Computed values

With r²SCAN-D4/SMD//B3LYP-D4 with no outer waters, we obtain for the aqueous equilibrium [Ce(H2O)8]³⁺ + C8H4O4²⁻ ⇌ [Ce(C8H4O4)(H2O)8]⁺ (ligand, in any protonation state: phthalate) (remark: the same calculation in ωB97M-V/SMD missed its lab check; the method's mean absolute error on like measurements is 10.1 log units; Ce's f orbital was held fixed, which can move it by several kJ/mol) a binding constant expressed as log10 K at 25 °C of 14.2. With ωB97M-V//ωB97X-D3(BJ), we obtain for Mn(CF$_3$)(CO)$_5$⁺ → Mn(CF$_3$)(CO)$_4$⁺ + CO (gas phase) (remark: not checked against measurements; far from the other functionals; the double hybrid and the other functionals disagree; a ground state's spin is unsure) an E$_{diss}$ at 0 K of 1.13 eV. With harmonic transition-state theory on RPBE//rev-vdW-DF2, we obtain for H$_2$O* → OH* + H* on Mo(321) precovered with 6.3 I/nm² (1.11 nm² surface supercell) (remark: any barrier to entering the layer is left out) a log10 of the reactive sticking probability at 300 °C, assuming no blocking by the layer of -5.9. Calculations on a surface Ta atom (bonded to 5 N, and to Cl of the adsorbate; 0.5 Å below the adsorbate-free surface's top heavy atom) beside adsorbed atomic Cl on structurally distorted (100)-oriented cubic TaN with a bare surface (coverage 0.65 × 10¹⁴ cm⁻²) with PBEsol ΔSCF on r²SCAN+rVV10 geometries (remark: its lab check passed, but had no case like this; the thin slab distorts; the surface is metastable, as it has a lower form; the slab is probably too thin, so it may be 0.4 eV off) yield a Ta 4f7/2 binding energy shift relative to the substrate peak of -0.04 eV. With r²SCAN+rVV10//rev-vdW-DF2, we obtain for WOF$_3$* on Si-terminated tetragonal WSi$_2$(112) with O* preadsorbed at 12.1 nm⁻² (1.24 nm² surface supercell) (remark: the same calculation in rev-vdW-DF2 missed its lab check on clean surfaces; the surface itself rearranges; the layer rearranges into a higher form than its reference, and a lower one may exist; may include a further rebuilding of the surface) an adsorption energy E$_{ads}$ (negative = bound) of -2.41 eV. Calculations on a single In adatom at an A step (with a square microfacet) of Al(111) with transition-state theory on RPBE with r²SCAN+rVV10's prefactor (remark: the same calculation in r2SCAN+rVV10 missed its lab check on barriers) yield an interlayer mass-transport rate per path, hopping mechanism, downward, at 25 °C of 5.1e+09 s⁻¹, an interlayer mass-transport rate per path, hopping mechanism, downward, at 100 °C of 1.5e+10 s⁻¹ and an interlayer mass-transport rate per path, hopping mechanism, downward, at 250 °C of 4.9e+10 s⁻¹. Calculations on a Bi$_\text{Ga}$ center in GaAl$_3$P$_4$ (P$\bar{4}$3m, cubic) (atomically ordered alloy) with r²SCAN with HSE06 band edges yield a highest thermodynamically stable charge state of 2 e and a q$_{min}$ (lowest stable charge state) of 0.00 e. With HSE06 on r²SCAN geometries, we obtain for an O atom (bonded to 4 Zn; 3.24 Å from the defect) at an O vacancy holding one H (charge +1; as H on metal; the missing O was bonded to 1 Ga and 3 Zn; nearest metals Ga at 1.8 Å, Zn at 2.1 Å, Zn at 2.6 Å, Zn at 2.8 Å and Ga at 3.2 Å) in amorphous Ga-Zn-O with Ga:Zn = 1:5 (remark: such values missed their lab check; a learned potential made the glass) a ¹⁷O quadrupole coupling constant (C_Q) of 4.86 MHz. Calculations on interstitial H in amorphous Ga2O3 with HISS (remark: a learned potential made the glass; the activation energy is too high, to judge by measurements) yield a σ(E$_m$) for long-range migration from the deepest site, over samples, q = +1 of 0.21 eV. With DD-PBE0 on HSE06 geometries, we obtain for a Mn$_\text{Mg}$ center in B1 MgO (charge +1, spin 2, about D4h symmetry, nucleus: Mg with 6 O at 2.07 to 2.12 Å, 2.99 Å from the atom with the most spin, mean of 4 alike) (remark: the isotropic part lacks core polarization) a ²⁵Mg Fermi contact term a$_{iso}$ of -0.28 MHz and an anisotropic ²⁵Mg hyperfine coupling constant b (A∥ = a + 2b) of -0.18 MHz. With rev-vdW-DF2, we obtain for Rh(EtCp)(CO)2 adsorbed on Rh(111) precovered with 10.2 H per nm² (1.57 nm² surface supercell) a shortest Rh(adsorbate)–Rh(surface) bond length of 2.64 Å, a minimum adsorbate–surface C–Rh distance of 1.93 Å, a maximum C–C bond distance in the adsorbate of 1.53 Å, a maximum Rh-C bond length within the adsorbate of 2.31 Å and a r(C–O) within the adsorbate of 1.18 Å. Calculations on the gas-phase protolysis SiH(N(CH3)2)3 + CH3OH → SiH(N(CH3)2)2(OCH3) + HN(CH3)2 with transition-state theory with Eckart tunneling on ωB97M-V//ωB97X-D3(BJ) (remark: this method missed its lab check on rates) yield a log10 of the fraction of collisions leading to reaction at 100 °C (high-pressure limit) of -14.5, a log10 of the fraction of collisions leading to reaction at 200 °C (high-pressure limit) of -12.7, a log10 of the fraction of collisions leading to reaction at 300 °C (high-pressure limit) of -11.5 and a log10 of the fraction of collisions leading to reaction at 400 °C (high-pressure limit) of -10.6.